DFT results

Formula	Space group	System	Theory	Remark	Result	measured
Zn₄HgS₃Te₂	Imm2	-	DFT-PBEsol	-	E_form -0.50 eV atom⁻¹	-
ordered Na₁.₅Li₀.₅Se	P4̄m2	-	BEEF-vdW	doubtful: the result may have an error that comes from the set-up or the analysis	lowest Γ-point phonon frequency excluding acoustic modes (imaginary reported as negative) -254.0 cm-1	-
TaIrCoAl	R3m	-2% biaxial strain in the (110) plane	DFT (r2SCAN)	-	strain perpendicular to the (110) plane 1.580 %	-
ordered In₁.₅Al₀.₅O₃	R3̄	-	TM	-	E_form -2.08 eV atom⁻¹	-
pentacopper silicide (Cu₅Si)	R32	-	mBEEF	-	theoretical band-gap energy 0.00 eV	-
CaRaSe₂	R3̄m	-	SOGGA	-	C13 32.52 GPa; C33 73.27 GPa; C44 34.65 GPa; ν_H 0.263; polycrystalline P-wave velocity 3.681 km/s; polycrystalline shear wave velocity 2.087 km/s	-
MoCo2	Cmcm	at 10 GPa	DFT-PBEsol	-	lowest Γ-point phonon frequency excluding acoustic modes (imaginary reported as negative) 134.6 cm-1	-
c-zirconium(IV) nitride	I4̄3d	ε_biax = +1% in the (110) plane	DD-RSH-CAM	-	theoretical minimum direct energy gap 1.509 eV	unstrained Zr3N4 (cubic Th3P4 type, I-43d): band gap 1.6 eV (direct; spectroscopy combined with theory, soft X-ray spectroscopy)
HgLi₂SiSSe₃	Cm	-	hybrid DFT (HSE06)	-	crystallographic density D_x 4.597 g/cc; avg. NN distance r_NN 2.321 angstrom; lattice constant a 8.001 angstrom; cell length b 8.087 angstrom; unit-cell edge length c 6.941 angstrom; cell angle beta (conventional cell) 124.6 deg	-
Al₂Cd₃ZnSr₂Si₂	C2	-	hybrid DFT (HSE06)	-	electronic density of states near the Fermi level (within about 0.4 eV) 0.207 states/eV per atom	-
NiCoIn₂Sb₂	R3m	ε_biax = +1% in the (101̄0) plane	hybrid DFT (HSE06)	-	electronic density of states near the Fermi level (within about 0.2 eV) 0.228 states/eV per atom; energy difference ΔE with respect to the unstrained lattice 1.753 meV atom⁻¹; average in-plane stress (σ_xx + σ_yy)/2 (tensile > 0) 1.379 GPa	-
HfMoSi	P-62m	-	hybrid DFT (HSE06)	-	bulk modulus B_0 195 GPa	-
Cu₃Ag₅	P4/mmm	-	hybrid DFT (HSE06)	-	electronic density of states near the Fermi level (within about 0.2 eV) 0.224 states/eV per atom	-
Mg₃Cd₃S₂Se₄	P3m1	-	PET-OMat-S (machine-learned potential)	-	C44 15.15 GPa; ν_H 0.345; polycrystalline P-wave velocity 4.143 km/s; polycrystalline shear wave velocity 2.017 km/s; Debye characteristic temperature from elastic data 224.6 K	-
VHfWO₆	P312	-	DFT (LDA)	not the ground state	volume per atom 10.6 Å3/atom	-
Sr3SeTe2	C2/m	-	DFT (r2SCAN)	-	theoretical band-gap energy 2.17 eV	-
Cs2CdCl2Br2	I4/mmm	-	SOGGA	-	bulk modulus B_0 18 GPa	-
PbMgS₂	C2/m	-	PET-OMAD-S (machine-learned potential)	-	bulk modulus B_0 61 GPa	-
D022 Pd₃V	I4/mmm	+4.5% [100]/[001] shear strain	MEAM (force field)	-	lowest Γ-point phonon frequency excluding acoustic modes (imaginary reported as negative) 144.3 cm-1	-
KRbCs₂H₄	Cmmm	-	r²SCAN+D3(BJ)	doubtful	directionally averaged hole effective mass (harmonic mean) 0.747 m_e	-
Hg₃MgSeTe₃	Cm	-	mBJ	-	conduction-band effective mass 0.06 m_e	-
GaAlMn₆N₂	Fm3̄m	-	rMS-RPBEl	-	magnetization M 1.82 Bohr magnetons per atom	-
Ba2SrMn2O8	R-3m	+1.5% biaxial strain in the (0001) plane, other dimensions held	HSE12	-	theoretical band-gap energy 4.04 eV	-
InAlCu₄Sc₆	I4/mmm	-	DFT (r2SCAN)	-	crystallographic density D_x 5.039 g/cc; avg. NN distance r_NN 2.832 angstrom; lattice constant a 4.624 angstrom; unit-cell edge length c 20.52 angstrom; average distance from Al to its 14 nearest neighbors 3.161 angstrom; average distance from In to its 14 nearest neighbors 3.162 angstrom	-
Ti2MoPd3Ge3	Amm2	-	HSE03	-	theoretical band-gap energy 0.00 eV	-
AlGaAsSb	Pmm2	ε_biax = -1.6% in the (001) plane	DFT-PBEsol	-	volume per atom 25.3 Å3/atom	-
Bi₂Sr₂O₇	Imma	under uniaxial strain of -0.8% in the [001] direction	CHGNet 0.3.0 (machine-learned potential)	-	lowest Γ-point phonon frequency excluding acoustic modes (imaginary reported as negative) -85.30 cm-1	-
2H delafossite copper(I) aluminate	-	under uniaxial strain of -3% in the [11̄00] direction	rigid-ion Morse (force field)	-	energy difference ΔE with respect to the unstrained lattice 7.370 meV atom⁻¹; uniaxial stress (tension positive) -8.168 GPa	-
Mg₂SeI₂	P3̄m1	-	rev-vdW-DF2	-	directionally averaged hole effective mass (harmonic mean) 0.506 m_e; Hill-averaged shear modulus G_H 15.01 GPa; modulus of elasticity (Hill average) 37.63 GPa; C11 69.95 GPa; C12 18.73 GPa	-
tetragonal SrSnO3	I4/mcm	-	DFT-PBEsol	-	static relative permittivity 19.9	SrSnO3 (perovskite, Pnma): static permittivity 18 (ceramic, 293 K, at 1 MHz)
cassiterite (stannic oxide)	-	+3.6% [001]/[110] shear strain	hybrid DFT (HSE06)	-	lowest Γ-point phonon frequency excluding acoustic modes (imaginary reported as negative) 128.9 cm-1	-
MgNaRbO₂	C2/c	ε_biax = -1.5% in the (001) plane	r²SCAN+D3(BJ)	-	volume per atom 15.2 Å3/atom	-